Computed values

Q: What does r²SCAN give for CaThP2 [R-3m]?
A: The magnetic moment is 0.0 μB/atom.

Q: What does GGA-PBEsol give for Mg6BeB2 [P31m]?
A: The magnetic moment is 0.0 μB/atom.